Q: What does SevenNet-l3i5 (machine-learned potential) give for CaSc₂Te₃ [P-3m1]?
A: The second-order elastic constant C44 is 32.84 GPa, the Voigt-Reuss-Hill Poisson ratio ν_VRH is 0.303, the vL (polycrystal) is 4.030 km/s, the transverse acoustic velocity vT in polycrystalline form is 2.144 km/s and the Debye temperature from elastic constants is 235.6 K.

Task: estimate the PET-OMAD-S (machine-learned potential) result for BaPtTe [P6₃/mmc].
Answer: second-order elastic constant C44 26.30 GPa, Voigt-Reuss-Hill Poisson ratio ν_VRH 0.311, vL (polycrystal) 3.324 km/s, transverse acoustic velocity vT in polycrystalline form 1.742 km/s and Debye temperature from elastic constants 190.6 K

Task: estimate the SOGGA result for CaZrIr₂ [P4/mmm].
Answer: second-order elastic constant C44 65.33 GPa, Voigt-Reuss-Hill Poisson ratio ν_VRH 0.307, vL (polycrystal) 4.253 km/s, transverse acoustic velocity vT in polycrystalline form 2.242 km/s and Debye temperature from elastic constants 283.5 K

Task: estimate the PET-OMAD-S (machine-learned potential) result for TiWRu₄Al₂ [P4/mmm].
Answer: second-order elastic constant C44 121.9 GPa, Voigt-Reuss-Hill Poisson ratio ν_VRH 0.269, vL (polycrystal) 6.216 km/s, transverse acoustic velocity vT in polycrystalline form 3.493 km/s and Debye temperature from elastic constants 482.8 K